DFT results

Within r2SCAN, BiInSn6Te8 (Immm) is found to have a magnetic moment per atom of 0.0 μB/atom.
Within r2SCAN, FeRhAl2 (No. 139) is found to have a magnetic moment per atom of 0.0 μB/atom.
Within r²SCAN+D4, Al2GeSe4 (No. 164) is found to have a magnetic moment per atom of 0.0 μB/atom.
Within r2SCAN, Sr2Ta2O7 (No. 36) is found to have a magnetic moment per atom of 0.0 μB/atom.
LiLa2LuSi2O8F2 (P21) was studied in PBE0, where its magnetic moment per atom equals 0.0 μB/atom.
VB2 (No. 12) was studied in r2SCAN, where its magnetic moment per atom equals 0.0 μB/atom.
NaPr2RuO6 (P21/c) was studied in r2SCAN (remark: 4f moments left out), where its magnetic moment per atom equals 0.0 μB/atom.
BaW24Al6B24 (No. 111) was studied in r2SCAN, where its magnetic moment per atom equals 0.0 μB/atom.